An O atom (bonded to 4 Zn; 3.64 Å from the defect) at an O vacancy (charge 0; the missing O was bonded to 1 In and 2 Ga; nearest metals Ga at 1.5 Å, In at 1.9 Å, Ga at 2.7 Å, Zn at 3.2 Å and Zn at 3.3 Å) in low-density a-InGaZnO$_4$ model with ρ = 4.75 g·cm⁻³ was studied in DFT (r2SCAN) (remark: not checked against measurements; a learned potential made the glass; with the core hole its sign may differ), where its initial-state O 1s binding-energy shift (relative to its element's mean in the defect-free film) equals -0.16 eV and its initial-state O 1s binding-energy shift (relative to the same atom without the defect) equals -0.10 eV.